First-principles data

DFT-HSE06 predicts that CaCdI4 (space group P2/m) has a calculated energy band gap of 3.33 eV. r2SCAN+rVV10 gives NbVS6 (space group P-1) a calculated energy band gap of 0.34 eV. DFT-HSE06 predicts that HfCuTlSe₃ (space group Cmcm, orthorhombic) has a calculated energy band gap of 1.25 eV. r2SCAN+rVV10 predicts that Bi₂CaBr₂ (space group P3̄m1, trigonal) has a calculated energy band gap of 0.84 eV. G0W0 with spin-orbit coupling gives KBrO₃ (potassium bromate) (space group R3m, rhombohedral) a calculated energy band gap of 6.46 eV. DFT-HSE06 predicts that SrPb3Te2I4 (space group P-3m1) has a calculated energy band gap of 1.73 eV. DFT-HSE06 gives K2LiVO4 (space group C2/m) a calculated energy band gap of 5.65 eV. r2SCAN+rVV10 predicts that NbCuTe₂ (space group P2₁/m, monoclinic) has a calculated energy band gap of 0.00 eV.